Compound  Space group  Case  Functional  ΔH_f [eV/atom]
NaTl2SbCl6  Fm-3m  -  HSEsol  -1.13
CsAs3F10  P2_1/m, #11  -  r²SCAN  -2.38
NaRuO2  P-1  no spin  r²SCAN  -1.33
Na2TlVSe4  I-42m  -  r2SCAN+rVV10  -0.92
Tl4AuKSe2  I4/mcm, #140  -  r2SCAN+rVV10  -0.44
SnHg2S4  I-4, #82  -  r2SCAN+rVV10  -0.31
Re3S4Cl  P-1, #2  -  GGA-PBE  -0.62
Ag2LiPS4  I-42m, #121  -  r²SCAN  -0.52
ordered Hf0.5Zr0.5O2  R-3m, #166  -  r²SCAN  -3.70
Ag2YSi2  I4/mmm, #139  -  r²SCAN  -0.42
FeGdB4  Pbam, #55  -  r²SCAN  -0.54
Mg4P2Te  R-3m, #166  -  HSE06  -0.81
RhEu2LiN2  Pmmm, #47  -  r²SCAN  -0.81
CoNiCa2O6  P2_1/c, #14  -  r²SCAN  -1.89
NHCl4  C2/m, #12  -  r2SCAN+D3  0.02
wurtz-stannite ZnCu2SiS4  -  -  r2SCAN+rVV10  -0.68
ReMnAc2O6  Fm-3m, #225  -  r2SCAN+U  -2.79
OsMnVGe  F-43m, #216  -  r²SCAN  -0.22
Ra2YBiO6  Fm-3m  -  r2SCAN+rVV10  -2.69
Cu4La2Ba2O9  Amm2, #38  -  r²SCAN  -2.13
BeCuRb2Cl6  P2_1/m, #11  -  r2SCAN+rVV10  -1.72
Co2ZrSi4  Cmcm, #63  -  GGA-PBE  -0.60
Mn2Sr3Li4N6  C2/m, #12  -  r²SCAN  -0.76
ordered Cs0.5Rb0.5NaO  P4mm, #99  -  r²SCAN  -1.21